| Formula | System | Method | Bader charge of Pb [e] | Hirshfeld moment of Pb [μB] | Net spin moment [μB] | Shortest Pb-N distance [Å] |
|---|---|---|---|---|---|---|
| single Pb atom on freestanding h-BN monolayer with a 21.8° tilt grain boundary of pentagon-heptagon (5-7) pairs containing N-N bonds | adsorbed from below | r²SCAN+rVV10 | 1.16 | 0.00 | 0.0 | 2.15 |